DFT results

SmThN2 (space group R-3m) by r²SCAN with the coupling to phonons -> r2SCAN Sommerfeld coefficient 3.77 mJ/(mol K²)
HfGeS (space group P4/nmm) by r²SCAN+rVV10 -> width of the spectral range with hyperbolic behavior 0.55 eV, C*ab 1, CIELAB L* 72, color coordinate a* 0.00, color coordinate b* -1, minimum plasma energy over polarizations 1.12 eV
Hg2P3Cl (space group C2/c) by r²SCAN+rVV10 -> maximum M2 (longitudinal acoustic mode) 116.61 10⁻¹⁵ s³/kg, highest value of the Brillouin figure n⁷p²/(ρv) 794 10⁻⁹ m² s/kg, mean refractive index change per unit pressure 11.02 10⁻³ per GPa, maximum stress-optic coefficient 49.03 per TPa
Sr2Bi2O2S3 (space group C2/m), (20-1) surface by r²SCAN+rVV10 -> VBM depth below vacuum 5.28 eV